First-principles data

r2SCAN+rVV10 predicts that a surface Zr atom (bonded to 6 O, and to Cl of the adsorbate; 1.3 Å below the adsorbate-free surface's top heavy atom; one of 4 alike) beside reacted WCl6 (split into Cl5W (on O and Zr) and Cl (on Zr)) on bare m-ZrO<sub>2</sub>(-111) surface (coverage 0.75 × 10¹⁴ cm⁻²) (remark: other products may be lower) has a shortest bond length Zr-O of 2.08 Å, a longest bond length Zr-O of 2.23 Å and a bond length Zr-Cl (to the adsorbate) of 2.58 Å.